DFT results

Compound	Space group	Case	Functional	Remark	Result
UCdPN	P4/nmm	-	DFT-r2SCAN	the magnetic order is undecided	total magnetic moment per atom 0.50 Bohr magnetons per atom
DyZnGa	P6_3/mmc	-	DFT-r2SCAN	4f moments left out	total magnetic moment per atom 0.00 Bohr magnetons per atom
HgBeTe2	I-42d	(100) surface	r2SCAN+rVV10	-	E_surf 0.51 J/m^2
YSeS	P2_1/c	-	DFT-r2SCAN	-	B0 77 GPa
DyHg7	I4/mmm	-	DFT-r2SCAN	4f moments left out	total magnetic moment per atom 0.00 Bohr magnetons per atom
KBaHgAs	F-43m	-	r2SCAN+rVV10	-	G 18 GPa; Young's modulus of elasticity 46 GPa
CsAuP	C2/m	-	DFT-r2SCAN	-	formation energy from the elements -0.56 eV atom⁻¹
ScHfN2	P6_3/mmc	-	DFT-r2SCAN	-	formation energy from the elements -2.04 eV atom⁻¹